According to Boltzmann equation in r²SCAN+rVV10, Tb6MgO6Cl8 (space group P-3m1, trigonal) (temperature: 300) has an orientation-averaged phonon thermal conductivity at 300 K from r²SCAN Boltzmann transport calculations of 10.61 W/(m·K), a smallest eigenvalue of the κ_L tensor at 300 K (r2SCAN-BTE) of 0.53 W/(m·K), a maximum-to-minimum directional phonon thermal conductivity ratio at 300 K from vdW-corrected r²SCAN of 29.6 and a mode-averaged phonon linewidth normalized by frequency at 300 K in r2SCAN with van der Waals corrections of 1.4 %.